Computed values

crystal, symmetry, system, theory, remark, result
InF3(01-12) slab, -, "reaction In(NMe3)* + 3 F* → In vacancy + InF3(NMe3)(g) at a top In atom (originally bonded to 6 F), surface area of 1.17 nm² per cell", r2SCAN+rVV10, not checked against measurements; a state may be metastable, E_des(etch product) 4.50 eV
low-cristobalite SiO2(101) (single-silanol coverage: 4.9 nm⁻²), -, "band of the O-H stretch of hydrogen-bonded OH bonded to Si (one mode per cell) at the reacting site before the step B-O-H* + Hf(NMe2)4 → B-O-Hf(NMe2)3* + HNMe2 (earlier: BCl3 binds at O-H and loses Cl as HCl, then H2O replaces the grafted group's Cl with OH, releasing HCl (twice)), in-plane cell area of 1.6 nm²", r2SCAN+rVV10, -, average length of the bonds undergoing the stretching vibration 0.970 angstrom; Cartesian harmonic force constant k coupling the two atoms along their bond 44.6 eV/Å²; H-bond length d(H···O) 1.81 angstrom
hydroxylated monoclinic HfO2(-111) with 2.3 terminal and 2.3 bridging OH/nm², -, "reaction OH* + CF3COOH → O2CCF3* + H2O (surface group's replacement), A = 1.31 nm² per surface cell", r2SCAN+rVV10, not checked against measurements; a barrierless path may exist; a higher saddle may lie on the way; the saddle covers only a later part of the step; the saddle covers only part of the step; the saddle may be that of another motion, backward barrier from the adsorbed products 0.32 eV
amorphous indium zinc oxide with an atomic In:Zn ratio of 2:1, -, "In atom (neighbours O at 2.07, 2.07, 2.12 and 2.17 Å; H at 1.88 Å; nearest metal In at 3.14 Å; 1.88 Å from the defect) at an O vacancy holding one H (charge +1; as H on metal; the missing O was bonded to 3 In; nearest metals In at 2.1 Å, In at 2.2 Å, In at 2.5 Å, Zn at 3.1 Å and Zn at 3.1 Å)", HSE06 on r2SCAN geometries, "such values missed their lab check, which had only other elements; a learned potential made the glass", ¹¹⁵In quadrupolar coupling constant C_Q 179 MHz; η (EFG) 0.16
reaction SiH2I2* → SiHI2* + H* on Si-terminated NiSi2(111) precovered with 5.2 CH2CHCH2 per nm², -, in-plane cell area 1.15 nm², optB88-vdW//rev-vdW-DF2, "the same calculation in rev-vdW-DF2 missed its lab check on clean surfaces' barriers; the layer has a lower arrangement that the search missed; the surface itself rearranges; the search may have missed a lower arrangement of the layer; the barrier may be too low, as DFT didn't follow the whole path", transition-state energy referenced to the vapor-phase reactant 0.62 eV
isolated Pt adatom on Ti(0001) under 3% biaxial tensile strain, -, -, transition-state theory on PBEsol, "not checked against measurements; the prefactor is assumed, and may be tenfold off", adatom hop rate per path along the easy diffusion direction at 25 °C 1.1e+08 s⁻¹; adatom hop rate per path along the easy diffusion direction at 100 °C 1.2e+09 s⁻¹; adatom hop rate per path along the easy diffusion direction at 250 °C 2.1e+10 s⁻¹; adatom hop rate per path along the easy diffusion direction at 400 °C 1.1e+11 s⁻¹
wurtzite ZnO, P63mc, "substitutional P on the O site, spin state with total moment 1 μB for defect charge +6 and 0 μB for defect charge +5", HISS, it has rearranged away from the named sites; the same atoms are lower as another defect; an unsure charge correction; such values missed their lab check, free-to-bound emission linewidth at 0 K (electron capture in charge state +6) 0.34 eV
Zn4SeS3, P-43m, "Cr on Zn's site, an ordered alloy", r²SCAN, -, "d_min(Cr–S), q = +1 2.32 angstrom; chromium displacement from the lattice site in the +1 charge state 0.13 angstrom; d_min(Cr–S), q = 0 2.38 angstrom; chromium displacement from the lattice site in the 0 charge state 0.11 angstrom; d_min(Cr–S), q = -1 2.41 angstrom; chromium displacement from the lattice site in the -1 charge state 0.22 angstrom"